[DFT-r2SCAN] B at the Cu/SiO2 coincidence phase boundary, (111) plane of Cu against the O-terminated (0001) plane of α-quartz SiO2, lowest-energy site, one solute atom per 0.66 nm², 4:1 surface unit cell match, twist angle 0°, SiO2 strain 2.8% and 2.8% (remark: an idealized interface, with no sites tried inside the SiO2): r_min(B–O) measured from the solute = 1.37 Å, net atomic charge of the B solute (Bader) = 1.60 e, atomic volume of the B solute (Voronoi) = 9.1 Å³